Calculated properties

DFT-PBEsol predicts that N substituting for C (next to 4 Si) in NbSi4C5 (Cm) (1 in 25) has a lattice constant a of 5.402 Å, a b-axis length of 16.01 Å, a cell parameter along the c axis of 3.088 Å, an average distance from the dopant site to its 4 nearest neighbors of 1.917 Å and a change in average atomic volume of -0.478 %.
WC predicts that the (0001) face of AuAg3 (P63/mmc, no. 194) (7.2 Å film) (remark: doubtful: it includes the strain energy of another functional's geometry) has a γ_surf of 1.19 J/m^2.
DFT (r2SCAN) predicts that In2GaAlSb4 (I-42m, no. 121) has an average volume per atom of 32.1 Å³ per atom.
DFT-PBE gives the (11-20) surface of delafossite AgRhO2 (R-3m) (9.3 Å film) a mean distance to the closest neighbouring atom of 2.047 Å, a z_max − z_min of the slab's atomic positions of 7.612 Å and a shortest interatomic distance of 2.004 Å.
DFT (r2SCAN) predicts that Sn4Se7S (P1, no. 1) has an average volume per atom of 32.0 Å³ per atom.
DFT-PBE predicts that a Ge-for-Si substitution (Ge_Si) (site 3 of 4) in ZrPt3Si4 (Pm, no. 6) (1 in 16) has a D(E) averaged from about 0.4 eV below to about 0.4 eV above EF of 0.478 states/eV per atom.
MACE-MPA-0 (machine-learned potential) predicts that YNbO4 (P21) has an arithmetic mean of the Voigt and Reuss shear moduli of 63.27 GPa, an E_Hill of 163.2 GPa, an isotropic Poisson ratio (VRH) of 0.289, a polycrystalline P-wave velocity of 6.270 km s⁻¹, a S-wave velocity of the polycrystalline material of 3.414 km s⁻¹ and an elastic-constant Debye temperature TD of 488.1 K.
r²SCAN+D3(BJ)-ATM predicts that the (100) face of ZrHf3O8 (Cmmm, no. 65) (3.4 Å film) (remark: doubtful: it includes the strain energy of another functional's geometry) has a γ_surf of 2.37 J/m^2.
mBJ gives a Zr-for-Ta substitution (Zr_Ta) in ferroelectric lithium tantalate (R3c, no. 161) (1 in 8) a net μ_spin per cell of 1 μ_B and a maximum local spin moment of 0.170 μ_B.
DFT-PBEsol predicts that a Hf-for-In substitution (Hf_In) (next to 1 As and 3 P) in In2Ga4P5As (P1, no. 1) (1 in 4) has a ΔE_sub of 0.15 eV.
DFT-PBEsol predicts that yttrium scandate (R3, no. 146) has a formation energy of -3.55 eV atom⁻¹.
DFT-PBE gives the (110) face of tetrataenite (NiFe) (10.7 Å film) a γ_surf of 2.34 J/m^2.